Computed values

MgZr2In (Fm-3m) | r²SCAN-L | ΔH_f -0.12 eV per atom